Calculated properties

rhodium tin sulfide (Rh2Sn3S3) [R-3], (10-11)-oriented surface
functional: r2SCAN+rVV10
remark: may be polar
E_surf: 1.1 J/m2

Rb6BaSi8O20 [P4/mbm]
functional: r2SCAN
formation energy per atom: -2.8 eV/atom